Task: estimate the PBEsol on HSE06 geometries result for the indium-vacancy pair (In_Ge–V_Ge) in diamond-cubic Ge (at the measured lattice, charge 0, spin 1/2, about C2h symmetry, nucleus: Ge with 4 Ge at 2.45 to 2.46 Å, 8.22 Å from the atom with the most spin, mean of 2 alike) (remark: probably depends on the cell's size; sensitive to the k-mesh).
Answer: integrated spin magnetization in the atom's Voronoi volume 0.005 electrons

Task: estimate the r²SCAN on HSE06 geometries result for a manganese atom occupying a hafnium lattice site in ordered Hf0.5Zr0.5O2 (Pc) (polar orthorhombic phase, Hf and Zr in alternate (001) planes, charge 0, spin 3/2, about C1 symmetry, nucleus: Mn with 6 O at 1.85 to 2.06 Å, part of the defect and with the most spin).
Answer: integrated spin magnetization in the atom's Voronoi volume 2.923 electrons

Task: estimate the DD-PBE0 on HSE06 geometries result for the magnesium-silicon pair (Mg_Hf–Si_Hf) in monoclinic HfO2 (charge -1, spin 1/2, about C1 symmetry, nucleus: Hf with 7 O at 2.00 to 2.26 Å, 2.2 Å from the atom with the most spin) (remark: this charge is never the stable one).
Answer: integrated spin magnetization in the atom's Voronoi volume -0.015 electrons

Q: What does DD-PBE0 on HSE06 geometries give for a ruthenium atom occupying a titanium lattice site in rutile TiO2 (P42/mnm) (charge 0, spin 1, about D2h symmetry, nucleus: Ti with 6 O at 1.91 to 1.99 Å, 2.93 Å from the atom with the most spin, mean of 2 alike)?
A: The integrated spin magnetization in the atom's Voronoi volume is -0.002 electrons.

Task: estimate the r²SCAN on HSE06 geometries result for an interstitial chlorine atom in diamond cubic Si (charge 0, spin 1/2, about C2 symmetry, nucleus: Si with 4 Si at 2.33 to 2.36 Å, 5.51 Å from the atom with the most spin, mean of 4 alike) (remark: the cell is far too small for this state; sensitive to the k-mesh).
Answer: integrated spin magnetization in the atom's Voronoi volume 0.006 electrons

Task: estimate the r²SCAN on HSE06 geometries result for a technetium atom occupying a zirconium lattice site in monoclinic ZrO2 (charge +1, spin 1, about C1 symmetry, nucleus: Tc with 7 O at 1.92 to 2.17 Å, part of the defect and with the most spin).
Answer: integrated spin magnetization in the atom's Voronoi volume 1.556 electrons

Q: What does r²SCAN on HSE06 geometries give for the tin-hydrogen pair (Sn_Ge–H_i) in zincblende Si0.5Ge0.5 (an ordered alloy, charge 0, spin 1/2, about C3v symmetry, nucleus: Si with 4 Ge at 2.40 Å, 6.14 Å from the atom with the most spin, mean of 3 alike) (remark: this charge is never the stable one; sensitive to the k-mesh)?
A: The integrated spin magnetization in the atom's Voronoi volume is 0.012 electrons.

Task: estimate the PBEsol on HSE06 geometries result for a zinc atom occupying a lanthanum lattice site in A-type La2O3 (charge +2, spin 3/2, about C3v symmetry, nucleus: La with 7 O at 2.30 to 2.70 Å, 2.7 Å from the atom with the most spin, mean of 3 alike) (remark: a lower, rearranged state exists; the ground state is unsure).
Answer: integrated spin magnetization in the atom's Voronoi volume 0.011 electrons

Q: What does r²SCAN on HSE06 geometries give for a silver atom occupying a tin lattice site in cassiterite (SnO2) (charge 0, spin 1/2, about C2h symmetry, nucleus: Sn with 6 O at 2.02 to 2.07 Å, 3.21 Å from the atom with the most spin, mean of 2 alike)?
A: The integrated spin magnetization in the atom's Voronoi volume is -0.001 electrons.

Task: estimate the DD-PBE0 on HSE06 geometries result for the germanium-vacancy pair (Ge_Y–V_Y) in C-type Y2O3 (charge -1, spin 1/2, on the Y site with 6 O at a mean 2.28 Å and the Y site with 6 O at a mean 2.28 Å, about C1 symmetry, nucleus: Y with 6 O at 2.20 to 2.49 Å, 2.21 Å from the atom with the most spin) (remark: this charge is never the stable one).
Answer: integrated spin magnetization in the atom's Voronoi volume -0.011 electrons

Task: estimate the DD-PBE0 on HSE06 geometries result for the silicon-silicon pair (Si_Ga–Si_Ga) in zincblende GaP (charge +1, spin 1/2, about C2v symmetry, nucleus: Ga with 4 P at 2.34 to 2.37 Å, 3.86 Å from the atom with the most spin, mean of 2 alike).
Answer: integrated spin magnetization in the atom's Voronoi volume 0.043 electrons

Q: What does DD-PBE0 on HSE06 geometries give for a magnesium atom occupying a silicon lattice site in 3C-SiC (3C polytype, charge +1, spin 3/2, about Td symmetry, nucleus: Si with 4 C at 1.88 to 1.89 Å, 3.42 Å from the atom with the most spin, mean of 12 alike)?
A: The integrated spin magnetization in the atom's Voronoi volume is -0.001 electrons.

Q: What does r²SCAN on HSE06 geometries give for the magnesium-phosphorus pair (Mg_In–P_In) in zincblende InP (F-43m) (charge 0, spin 1/2, about C1 symmetry, nucleus: P with 3 In at 2.56 to 2.57 Å and 1 P at 2.64 Å, with the most spin)?
A: The integrated spin magnetization in the atom's Voronoi volume is 0.357 electrons.

Q: What does DD-PBE0 on HSE06 geometries give for the carbon-carbon pair (C_O–C_O) in alpha-Al2O3 (R-3c) (charge +1, spin 1/2, about C1 symmetry, nucleus: Al with 5 O at 1.86 to 1.97 Å and 1 C at 2.04 Å, 2.78 Å from the atom with the most spin)?
A: The integrated spin magnetization in the atom's Voronoi volume is 0.046 electrons.

Task: estimate the hybrid DFT (HSE06) result for the cadmium-zinc pair (Cd_Ga–Zn_Ga) in wurtzite GaN (charge 0, spin 1, about C1 symmetry, nucleus: Ga with 4 N at 1.93 to 1.95 Å, 1.93 Å from the atom with the most spin, mean of 2 alike).
Answer: integrated spin magnetization in the atom's Voronoi volume -0.004 electrons, s contribution to the site's PAW-sphere spin magnetisation -0.005 electrons, PAW-sphere p spin population of the atom -0.009 electrons and d-projected spin magnetization within the atom's PAW sphere 0.009 electrons

Q: What does r²SCAN on HSE06 geometries give for the gallium-hydrogen pair (Ga_As–H_i) in zincblende GaAs (charge 0, spin 1/2, about Cs symmetry, nucleus: Ga with 4 As at 2.45 to 2.47 Å, 6.22 Å from the atom with the most spin, mean of 2 alike)?
A: The integrated spin magnetization in the atom's Voronoi volume is 0.017 electrons.

Task: estimate the PBEsol on HSE06 geometries result for the lanthanum-vacancy pair (La_Hf–V_O) in HfSiO4 (I41/amd) (charge -2, spin 1/2, about Cs symmetry, nucleus: Si with 3 O at 1.70 to 1.72 Å, 2.99 Å from the atom with the most spin).
Answer: integrated spin magnetization in the atom's Voronoi volume 0.136 electrons

Task: estimate the r²SCAN on HSE06 geometries result for the lithium-titanium pair (Li_Ga–Ti_Ga) in monoclinic Ga2O3 (charge 0, spin 1/2, on the Ga site with 4 O at a mean 1.84 Å and the Ga site with 6 O at a mean 2.00 Å, about C1 symmetry, nucleus: Ga with 6 O at 1.92 to 2.08 Å, 2.01 Å from the atom with the most spin).
Answer: integrated spin magnetization in the atom's Voronoi volume -0.007 electrons